Computed values

compound & symmetry & system & functional & result \\
\hline
AgCoVF$_6$ & #35 & - & PBE+U & unit-cell parameter a 7.127 angstrom; b-axis lattice constant 7.136 angstrom; length of lattice vector c 9.803 angstrom \\
SnSi$_2$ & #156 & - & DFT-PBE & unit-cell parameter a 4.148 angstrom; length of lattice vector c 10.20 angstrom; calculated density 3.824 g/cc; average nearest-neighbour interatomic distance 2.490 angstrom \\
MgAl$_2$N$_2$F$_2$ & #216 & - & DFT (r2SCAN) & unit-cell parameter a 8.475 angstrom; calculated density 3.148 g/cc; average nearest-neighbour interatomic distance 1.959 angstrom \\
GaAl$_4$P$_5$ & #44 & under 0.5 GPa pressure & DFT-PBEsol & unit-cell parameter a 3.860 angstrom; b-axis lattice constant 19.29 angstrom; length of lattice vector c 5.451 angstrom; calculated density 2.722 g/cc; average nearest-neighbour interatomic distance 2.360 angstrom \\
CaSc2NbO6 & R32 & - & DFT-PBE & unit-cell parameter a 5.647 angstrom; length of lattice vector c 13.82 angstrom; calculated density 4.161 g/cc; average nearest-neighbour interatomic distance 2.000 angstrom \\
CaHfCd6 & P4/mmm & - & DFT-PBEsol & unit-cell parameter a 6.201 angstrom; length of lattice vector c 4.515 angstrom; calculated density 8.542 g/cc; average nearest-neighbour interatomic distance 3.032 angstrom; minimum first-shell coordination distance d$_{min}$ of Ca 3.101 angstrom; longest center-to-vertex distance in the Ca coordination polyhedron 3.213 angstrom \\
GdEuB$_{12}$ & #225 & - & PBE+U & unit-cell parameter a 8.281 angstrom \\
MnGe$_4$Se$_2$Te$_3$ & #107 & +1% [001] uniaxial strain & DFT-PBE & unit-cell parameter a 4.127 angstrom; length of lattice vector c 29.72 angstrom; calculated density 5.814 g/cc; average nearest-neighbour interatomic distance 2.789 angstrom; minimum first-shell coordination distance d$_{min}$ of Ge 2.618 angstrom; longest center-to-vertex distance in the Ge coordination polyhedron 3.390 angstrom \\